rVV10 gives orthorhombic C14H8Se2 (Pbca) (at 1 GPa) a theoretical energy band gap of 2.3 eV.
HSE06 predicts that tetragonal Ca2Pd4AgSb3 (P-4m2) (remark: doubtful) has an average DOS within approximately ±0.2 eV of the Fermi level of 0.332 states/eV per atom.